Crystal	System	Functional	Remark	Result
clean Cu(111)	reaction [C4H9S]* + AlMe2(OiPr) → Me* + [C4H9S]AlMe(OiPr) (AlMe2(OiPr) = isopropoxodimethylaluminium) at a full inhibitor layer of butanethiol (bound by BuSH → C4H9S* + ½ H2; 6.1 per nm²), simulation cell cross-section 1.48 nm²	rev-vdW-DF2//r²SCAN+rVV10	not checked against measurements; from a constrained structure, not a true saddle	transition-state level, with the zero of energy at the separated reactants 3.48 eV; ΔE‡ (from the adsorbed state) 3.83 eV
bare Ru(0001)	reaction SiH(NMe2)3 → Si(NMe2)3* + H* (SiH(NMe2)3 = tris(dimethylamino)silane) at a full inhibitor layer of aniline (bound by aniline → C6H6N* + ½ H2; 1.9 per nm²), 1.57 nm² cell	rev-vdW-DF2//r²SCAN+rVV10	not checked against measurements; from a constrained structure, not a true saddle	transition-state level, with the zero of energy at the separated reactants -0.42 eV; ΔE‡ (from the adsorbed state) 0.38 eV
amorphous Al2O3 with 7.2 OH per nm²	reaction O-H* + AlMe3 → O-AlMe2* + CH4 (AlMe3 = trimethylaluminium), 1.11 nm² cell	ωB97M-V//r²SCAN+rVV10	r2SCAN+rVV10 missed its lab check on barriers; a lower path may exist; one patch of a glass that a learned potential made; the slab has a lower form	transition-state level, with the zero of energy at the separated reactants -1.33 eV
clean W(110)	reaction HfCl4 → HfCl3* + Cl* at a full inhibitor layer of p-toluidine (bound by toluidine → C7H8N* + ½ H2; 2.0 per nm²), simulation cell cross-section 1.48 nm²	r²SCAN+rVV10	not checked against measurements; an unconfirmed saddle	transition-state level, with the zero of energy at the separated reactants -0.24 eV; ΔE‡ (from the adsorbed state) 1.15 eV; inhibitor-induced shift in transition-state energy (inhibited minus uninhibited surface, each at its best site) 2.78 eV
amorphous SiO2 with 4.1 OH per nm²	reaction O-H* + Ru(EtCp)2 → O-Ru(EtCp)* + EtCpH (Ru(EtCp)2 = bis(ethylcyclopentadienyl)ruthenium) at a full inhibitor layer of butyltrihydroxysilane (bound by Si(nBu)(OH)3 + H* → SiC4H11O2* + H2O; 2.8 per nm²), 1.45 nm² cell	r²SCAN+rVV10	not checked against measurements; from a constrained structure, not a true saddle; one patch of a glass that a learned potential made; the slab has a lower form	transition-state level, with the zero of energy at the separated reactants 2.14 eV; ΔE‡ (from the adsorbed state) 3.02 eV
non-crystalline HfO2	reaction Hf-O + H2O → Hf-OH + H-O of one molecule with one Hf-O bond, single typical site: bond length 2.48 Å, Hf under attack with 7 O neighbors, departing O with 3 Hf neighbors and angles to the bond of 96° and 138°	PBE0-D3(BJ) on r²SCAN+rVV10 geometries	barely checked against measurements; a learned potential made the glass; other bonds change too; probably about 0.2 eV too low, to judge by coupled cluster on molecules; the search is unsure in glasses with a metal; includes a lasting rearrangement of the glass	E(TS) − E(free molecule) − E(empty glass) 2.77 eV
NH2/NH-terminated amorphous Si3N4 (4.3 NH2/nm², 4.3 NH/nm²)	reaction Mo(CO)6 → Mo(CO)5* + CO at a full inhibitor layer of trichloro(propyl)silane (bound by Si(nPr)Cl3 + H* → SiC3H7Cl2* + HCl; 2.6 per nm²), less one molecule per cell,, simulation cell cross-section 1.16 nm²	optB88-vdW//r²SCAN+rVV10	not checked against measurements; its edge-sharing tetrahedra may be unusually reactive; one patch of a glass that a learned potential made; the slab has a lower form	transition-state level, with the zero of energy at the separated reactants 1.21 eV; ΔE‡ (from the adsorbed state) 1.88 eV; inhibitor-induced shift in transition-state energy (inhibited minus uninhibited surface, each at its best site) 0.79 eV; reaction energy from the separated reactants to the adsorbed products 0.64 eV; E(separated products) − E(separated reactants) 0.83 eV
pristine TiN(100)	reaction Mo(PhEt)2 → Mo(PhEt)* + PhEt* (Mo(PhEt)2 = bis(ethylbenzene)molybdenum) at a full inhibitor layer of butanal (bound by butanal → C4H7O* + ½ H2; 5.6 per nm²), less one molecule per cell,, simulation cell cross-section 1.78 nm²	optB88-vdW//r²SCAN+rVV10	not checked against measurements; from a constrained structure, not a true saddle	transition-state level, with the zero of energy at the separated reactants 7.31 eV; ΔE‡ (from the adsorbed state) 8.46 eV; inhibitor-induced shift in transition-state energy (inhibited minus uninhibited surface, each at its best site) 7.47 eV
clean Mo(110)	reaction TaCl5 → TaCl4* + Cl* at a full inhibitor layer of aniline (bound by aniline → C6H6N* + ½ H2; 2.6 per nm²), simulation cell cross-section 1.54 nm²	r²SCAN+rVV10	not checked against measurements; an unconfirmed saddle; the inhibitors move aside, over an unknown barrier	transition-state level, with the zero of energy at the separated reactants 0.74 eV; ΔE‡ (from the adsorbed state) 1.83 eV
hydrogenated a-SiC containing 42 atom % H (Si40C44H60 supercell)	reaction Si-H + HCl → Si-Cl + H2 of one molecule with one Si-H bond, minimum over the sampled bonds of this type	PBE0-D3(BJ) on r²SCAN+rVV10 geometries	barely checked against measurements; the glass is a bond-switching model; probably about 0.2 eV too low, to judge by coupled cluster on molecules	E(TS) − E(free molecule) − E(empty glass) 0.70 eV
hydroxylated h-La2O3(0001) with 10.0 OH nm⁻²	reaction O-H* + HfCl4 → O-HfCl3* + HCl, simulation cell cross-section 1.20 nm²	rev-vdW-DF2//r²SCAN+rVV10	r2SCAN+rVV10 missed its lab check on barriers; a higher saddle may lie on the way; other bonds change too; the saddle may be that of another motion; the slab has a lower form; the surface has many forms, and lower ones may exist	transition-state level, with the zero of energy at the separated reactants -2.09 eV
hydrogenated amorphous silicon carbonitride (a-SiCN:H, 39 at.% H, Si36N22C28H54 cell)	reaction Si-H + HCl → Si-Cl + H2 of one molecule with one Si-H bond, for a representative 1.49 Å bond between the Si under attack (bound to 1 H, 2 N, 1 C) and the leaving-group H (bound to 1 Si)	PBE0-D3(BJ) on r²SCAN+rVV10 geometries	barely checked against measurements; the glass is a bond-switching model; probably about 0.2 eV too low, to judge by coupled cluster on molecules	E(TS) − E(free molecule) − E(empty glass) 1.35 eV; barrier to reaction from the molecule's energetically most favourable state beside the bond 1.69 eV
non-crystalline GeO2	reaction Ge-O + HF → Ge-F + H-O of one molecule with one Ge-O bond, single 1.76 Å bond picked for low TS energy, attacked Ge 4-fold coordinated by O, leaving O 2-fold coordinated by Ge, bond angle at that O 110°	r²SCAN+rVV10	barely checked against measurements; a learned potential made the glass; probably about 0.2 eV too low, to judge by coupled cluster on molecules; the attacked bond doesn't fully break	E(TS) − E(free molecule) − E(empty glass) -0.08 eV
borophosphosilicate glass (Si28B6P4O75, B:P:Si = 3:2:14)	reaction B-O + HCl → B-Cl + H-O of one molecule with one B-O bond, minimum over the sampled bonds of this type	r²SCAN on r²SCAN+rVV10 geometries	barely checked against measurements; the glass is a bond-switching model; probably about 0.2 eV too low, to judge by coupled cluster on molecules; the attacked bond doesn't fully break	E(TS) − E(free molecule) − E(empty glass) 0.98 eV